1. HfBrCl in P4/nmm: GGA-PBE ρ_calc 7.348 g/cm3, mean nearest-neighbor separation 2.756 angstrom, unit-cell edge length a 4.568 angstrom, unit-cell edge length c 6.363 angstrom, ⟨dNN⟩ (Hf site, 8-fold coordination) 2.787 angstrom
2. AlB2As3 in P-3m1: PBE+D3(BJ) ρ_calc 4.658 g/cm3, mean nearest-neighbor separation 2.081 angstrom, unit-cell edge length a 3.363 angstrom, unit-cell edge length c 19.91 angstrom, ⟨dNN⟩ (As site, 3-fold coordination) 2.195 angstrom